Calculated properties

When a freestanding [100]-oriented nanowire, 1.17 nm in diameter, of OsAl (Pm-3m, no. 221) (24 atoms per repeat, as Al12Os12) is calculated with PBEsol + non-self-consistent spin-orbit coupling on rescaled r2SCAN geometries (remark: functionals differ widely on its moments; run without spin, though it may be magnetic), the Fermi-level DOS per atom is 0.770 states/(eV atom).
We ran LDA on PBEsol geometries on randomly distributed substitutional Ti on Si sites in TiSi (Pnma, no. 62) (6.2 per 100 lattice sites, or 12% of the Si sites, begun with parallel moments) (remark: relaxed without spin) and found that its Fermi-level DOS per atom is 0.64 states/(eV atom).
We ran r2SCAN on PBEsol geometries on randomly distributed substitutional Hf on Cu sites in Cu (Fm-3m, no. 225) (2.9 per 100 lattice sites) and found that its Fermi-level DOS per atom is 0.31 states/(eV atom).
When an unsupported (10-11) film with a thickness of 0.43 nm, made of NbSi2 (P6222, no. 180) (11 atomic layers, both faces Si-terminated and cut 0.67 Å above the next Si layer) is calculated with RPBE on rescaled r2SCAN geometries (remark: the relaxation wasn't fully converged; functionals differ widely on its moments), the Fermi-level DOS per atom is 0.529 states/(eV atom).
When a freestanding [0001]-oriented nanowire, 0.45 nm in diameter, of Al3Ir (P63/mmc, no. 194) (8 atoms per repeat, as Al6Ir2) is calculated with PBEsol + non-self-consistent spin-orbit coupling on rescaled r2SCAN geometries (remark: partly reconstructed from the ideal cut; run without spin, though it may be magnetic), the Fermi-level DOS per atom is 0.923 states/(eV atom).
When randomly distributed substitutional Pt on Ni sites in NiAl (Pm-3m, no. 221) (25.0 per 100 lattice sites, or 50% of the Ni sites) is calculated with PBEsol, the Fermi-level DOS per atom is 0.36 states/(eV atom).
We ran PBEsol on randomly placed Al vacancies in CoAl (Pm-3m) (6.1 per 100 lattice sites, or 12% of the Al sites, begun with parallel moments) (remark: not fully relaxed) and found that its Fermi-level DOS per atom is 0.46 states/(eV atom).
We ran PBEsol on randomly distributed substitutional W on Ni sites in NiSi2 (Fm-3m, no. 225) (2.9 per 100 lattice sites, or 9% of the Ni sites) and found that its Fermi-level DOS per atom is 0.27 states/(eV atom).
We ran r2SCAN on a free-standing 2.94 nm thick (110) film of MoSi2 (I4/mmm) (13 atomic layers, with 5.6 N atoms/nm² adsorbed in an ordered layer on the top face) and found that its DOS at E_F per conductor atom is 0.154 states/(eV atom).
We ran PBEsol on randomly distributed substitutional W on Mo sites in Mo (Im-3m, no. 229) (12.0 per 100 lattice sites) and found that its Fermi-level DOS per atom is 0.55 states/(eV atom).
We ran r2SCAN on a freestanding [110]-oriented nanowire, 0.8 nm in diameter, of Al2Sc (Fd-3m, no. 227) (15 atoms per repeat, as Al10Sc5) (remark: magnetic here, unlike the bulk, perhaps spuriously) and found that its Fermi-level DOS per atom is 0.273 states/(eV atom).
We ran RPBE on rescaled r2SCAN geometries on an unsupported (0001) film with a thickness of 0.72 nm, made of TaN (P-6m2, no. 187) (5 atomic layers, both faces Ta-terminated, with 6.7 H atoms/nm² adsorbed in an ordered layer on the top face) (remark: functionals differ widely on its moments) and found that its DOS at E_F per conductor atom is 0.363 states/(eV atom).
When antisite disorder in ScSi (Cmcm) (long-range order parameter 0.75, where 1 is ordered and 0 random) is calculated with r2SCAN on PBEsol geometries (remark: the lattice partly rebuilt itself on relaxing; a cell changed shape, which a film might not allow; not fully relaxed), the Fermi-level DOS per atom is 0.58 states/(eV atom) and the per-atom energy increase over the pristine crystal is 0.301 eV per atom.
We ran r2SCAN on rescaled PBEsol geometries on a free-standing 2.98 nm thick (10-10) film of Co (P63/mmc) (28 atomic layers, both faces Co-terminated and cut 0.71 Å above the next layer) (remark: a lower magnetic state may have been missed) and found that its Fermi-level DOS per atom is 0.800 states/(eV atom).
When a freestanding [110]-oriented nanowire, 1.18 nm in diameter, of OsSi (Pm-3m, no. 221) (36 atoms per repeat, as Os18Si18) is calculated with r2SCAN (remark: magnetic here, unlike the bulk, perhaps spuriously; functionals differ widely on its moments; its moments gain little, and may vanish with more k-points), the Fermi-level DOS per atom is 0.538 states/(eV atom).
We ran PBEsol on rescaled r2SCAN geometries on a free-standing 0.64 nm diameter [110] nanowire of Mo3Al (Pm-3n) (15 atoms per repeat, as Al4Mo11) and found that its Fermi-level DOS per atom is 0.711 states/(eV atom).
When an unsupported (010) film with a thickness of 1.17 nm, made of NiSi (Pnma, no. 62) (7 atomic layers, with 3.5 Cl atoms/nm² adsorbed in an ordered layer on the top face) is calculated with r2SCAN, the DOS at E_F per conductor atom is 0.301 states/(eV atom).
We ran r2SCAN on an unsupported (112) film with a thickness of 1.09 nm, made of NbP (I41md, no. 109) (10 atomic layers, unlike faces with the top one Nb-terminated, with 3.4 N atoms/nm² adsorbed in an ordered layer on the top face) (remark: magnetic here, unlike the bulk, perhaps spuriously; functionals differ widely on its moments) and found that its DOS at E_F per conductor atom is 0.388 states/(eV atom).
When randomly placed Ar atoms on Ru sites in RuAl (Pm-3m) (6.1 per 100 lattice sites, or 12% of the Ru sites) is calculated with r2SCAN on PBEsol geometries (remark: many defects may have changed form on relaxing), the Fermi-level DOS per atom is 0.55 states/(eV atom).
We ran PBEsol on randomly distributed substitutional Mo on Hf sites in HfN (Fm-3m, no. 225) (12.0 per 100 lattice sites, or 24% of the Hf sites) and found that its Fermi-level DOS per atom is 0.24 states/(eV atom).
We ran RPBE on rescaled r2SCAN geometries on a freestanding [0001]-oriented nanowire, 0.97 nm in diameter, of Pt2Al3 (P-3m1, no. 164) (24 atoms per repeat, as Al14Pt10) and found that its Fermi-level DOS per atom is 0.356 states/(eV atom).
When randomly distributed substitutional Ir on W sites in W (Im-3m, no. 229) (12.0 per 100 lattice sites) is calculated with r2SCAN on PBEsol geometries, the Fermi-level DOS per atom is 0.61 states/(eV atom).
We ran LDA on PBEsol geometries on randomly distributed substitutional Mn on Ru sites in Ru (P63/mmc, no. 194) (3.1 per 100 lattice sites, begun with parallel moments) and found that its Fermi-level DOS per atom is 0.87 states/(eV atom).
When O atoms dispersed at random in the lattice interstices of Ni3Al (Pm-3m, no. 221) (2.9 per 100 lattice sites, begun with parallel moments) is calculated with PBEsol (remark: any ferromagnetism of this host is weak, and may not be real), the Fermi-level DOS per atom is 0.96 states/(eV atom).